| Crystal | System | Functional | Remark | Adsorption energy before reaction (negative if bound) [eV] | Reaction energy (from the separated reactants to the separated products) [eV] | Reaction energy (from the separated reactants to the adsorbed products, before desorption) [eV] | Desorption energy of the gaseous product [eV] |
|---|---|---|---|---|---|---|---|
| silicon (100)-(2×1) with a single fluorine on each dimer atom | etch step (*Si)SiF3 + HF(g) → *SiH + SiF4(g) (HF breaking the last Si-Si back bond; once the site has reacted with 2 F2; Ge in place of one of the site's Si neighbours), A = 1.18 nm² per surface cell | ωB97M-V//r²SCAN+rVV10 | not checked against measurements | -0.32 | -1.29 | -1.71 | 0.43 |